DFT results

| crystal | symmetry | case | theory | remark | substitutional energy [eV] |
|---|---|---|---|---|---|
| ilmenite-type MgGeO3 | R-3 | Ni substituting for Mg, 1 in 8 | HSE06 hybrid DFT | doubtful: it includes the strain energy of another functional's geometry | 2.8 |
| Ga7As4Sb3 | P1 | Sn substituting for Sb (site 1 of 3), 1 in 6 | GGA-PBEsol | doubtful | 0.6 |
| monoclinic PdGeSe3 | C2/m, No. 12 | I-on-Se substitution (I_Se) (site 1 of 3), 1 out of 18 | GGA-PBEsol | doubtful: it includes the strain energy of another functional's geometry | 0.5 |
| Sr4Ga3Ge | Pmm2 | Ca substituting for Sr (next to 5 Ga and 2 Ge), 1 in 16 | GGA-PBEsol | - | -0.1 |
| hexagonal CsPbCO3F | P-6m2, No. 187 | Ge-on-C substitution (Ge_C), 1 out of 6 | rev-vdW-DF2 | doubtful: it includes the strain energy of another functional's geometry | 1.7 |
| orthorhombic Ta2Nb4CN5 | Pmm2, No. 25 | Hf-on-Ta substitution (Hf_Ta) (next to 6 N), 1 out of 8 | r2SCAN meta-GGA | - | -0.2 |
| tetragonal BaMg6Al2 | P4/mmm, No. 123 | Cd-on-Mg substitution (Cd_Mg) (12-fold site), 1 out of 48 | r2SCAN meta-GGA | - | -0.4 |
| trigonal Sn2PtS2Se4 | P3m1, No. 156 | P-on-S substitution (P_S) (next to 3 Pt), 1 out of 8 | HSE06 hybrid DFT | doubtful: it includes the strain energy of another functional's geometry | 0.9 |
| monoclinic Mn2V3O8 | C2/m, No. 12 | Bi-on-Mn substitution (Bi_Mn), 1 out of 4 | HSE06 hybrid DFT | doubtful: it includes the strain energy of another functional's geometry | 2.2 |
| orthorhombic Ba3PAs | Cmmm, No. 65 | Sn-on-As substitution (Sn_As) (4-fold site), 1 out of 6 | SOGGA | doubtful: it includes the strain energy of another functional's geometry | 1.4 |
| Bi2SSeI2 | - | Te-on-I substitution (Te_I) (site 2 of 2) in a sheet, 1 out of 12 | r²SCAN+D3(BJ) | doubtful: it includes the strain energy of another functional's geometry | 1.9 |
| SnGe5SeTe5 | P1 | Bi substituting for Ge (site 4 of 5), 1 in 10 | TM | doubtful: it includes the strain energy of another functional's geometry | 0.4 |
| monoclinic Mg3Cd3S5Se | Pm, No. 6 | Al-on-Mg substitution (Al_Mg) (site 3 of 3), 1 out of 6 | MACE-MPA-0 (machine-learned potential) | - | 1.3 |
| tetragonal Cd2SSe | P-4m2, No. 115 | Te-on-Se substitution (Te_Se), 1 out of 8 | HSE06 hybrid DFT | doubtful: it includes the strain energy of another functional's geometry | 0.5 |
| tetragonal Ag2CuPTe4 | I-4, No. 82 | Pd-on-Ag substitution (Pd_Ag) (site 2 of 2), 1 out of 8 | r²SCAN+D3(BJ) | - | 0.0 |
| Ba3V2O8 | R-3m | Ge substituting for V, 1 in 8 | GGA-PBEsol | - | 5.5 |
| triclinic Zr4N3 | P-1, No. 2 | Mo-on-Zr substitution (Mo_Zr) (5-fold site), 1 out of 16 | GGA-PBEsol | - | 2.9 |
| chalcopyrite CuBSe2 | I-42d | Ga substituting for B, 1 in 8 | PET-OMat-S (machine-learned potential) | - | -1.0 |
| 1T-PtSe2 | P-3m1, No. 164 | Ru-on-Pt substitution (Ru_Pt), 1 out of 9 | r²SCAN+rVV10 | - | 0.5 |
| tetragonal La2Cu3GaGe4 | P-4m2, No. 115 | In-on-Ge substitution (In_Ge) (site 1 of 3), 1 out of 16 | PET-MAD-S 1.6 (machine-learned potential) | - | 0.2 |
| rhombohedral Nb2Cr3Co | R-3m, No. 166 | Cu-on-Co substitution (Cu_Co), 1 out of 4 | HSE06 hybrid DFT | doubtful: a missing or small moment may come from starting with too little spin, or none | -0.2 |
| α-Sn | - | substitutional C impurity (C_Sn), 1 out of 32 | vdW-DF-cx | doubtful: it includes the strain energy of another functional's geometry | 3.0 |
| monoclinic Cu2CoCrO4 | C2/m, No. 12 | N-on-O substitution (N_O) (next to 3 Co and 1 Cu), 1 out of 16 | GGA-PBEsol | - | 2.5 |
| monoclinic Ti2Mo3Si4 | P21/c, No. 14 | In-on-Si substitution (In_Si) (next to 4 Mo, 1 Si and 4 Ti), 1 out of 16 | PET-OMAD-S (machine-learned potential) | - | 2.2 |